| compound | space group | system | method | remark | result |
|---|---|---|---|---|---|
| Rb19BaCu4Sb8 | Cm | - | HSE12 | doubtful: the moment doesn't fit the electron count, so bands are partly filled on this k-mesh | calculated widest DOS gap near the Fermi level EF 1.339 eV; calculated ε(lowest unoccupied) − ε(highest occupied) 0.000 eV; largest local spin magnetic moment μ_spin 0.119 μB |
| Ag5 Pt1 | P4/mmm, no. 123 | (110) slab, 4.0-Å-thick slab | hybrid DFT (HSE06) | doubtful | density of states within about 0.2 eV of the Fermi energy 0.279 states/eV per atom |
| LaIrZn | P31m | Al substituting for Zn, 1 in 9 | DFT (PBEsol) | - | energy of substitution -0.7 eV |
| Sr5Ca3Ni2S12 | R32 | - | PET-OMat-S (machine-learned potential) | - | K0 39 GPa |
| Ag1 Al1 | P4/nmm, no. 129 | (100) slab, 5.7-Å-thick slab | r²SCAN+D3(BJ)+SOC | - | WF 4.2 eV |
| Sc4Ga2CN | P-3m1 | neutral Sc vacancy (next to 3 C), 32-atom cell | SG4 | - | density of states within about 0.4 eV of the Fermi energy 0.620 states/eV per atom |
| MgCoNi2N | P4/mmm | neutral N vacancy, 30-atom cell, from the pure elements | DFT (PBEsol) | - | energy of formation 1.0 eV |
| Ag4 Au1 Zn4 | I4/mmm, no. 139 | (110) slab, 6.2-Å-thick slab | DFT (PBEsol) | - | mean distance to the closest neighbouring atom 2.698 Å; film thickness (nucleus to nucleus) 3.982 Å; shortest nearest-neighbor distance 2.688 Å |
| HfRh2Zn | Fm-3m | - | DFT (PBEsol) | - | density of states within about 0.4 eV of the Fermi energy 0.262 states/eV per atom |
| Ba2 O6 Ru1 Ti1 | I4/mmm, no. 139 | - | r²SCAN+rVV10 | - | density of states within about 0.4 eV of the Fermi energy 0.224 states/eV per atom; DOS spin polarization near EF -98.04 %; largest local spin magnetic moment μ_spin 1.248 μB |
| Al3 Ti2 Zr3 | C2, no. 5 | - | rMS-RPBEl | - | calculated energy gap 0.0 eV |
| Ag3 N1 O3 Se1 | R3c, no. 161 | P atom occupying a Se lattice site, 1 in every 4 substituted | hybrid DFT (HSE06) | - | calculated widest DOS gap near the Fermi level EF 1.500 eV; calculated ε(lowest unoccupied) − ε(highest occupied) 0.000 eV; total spin moment per cell 1 μB; largest local spin magnetic moment μ_spin 0.296 μB |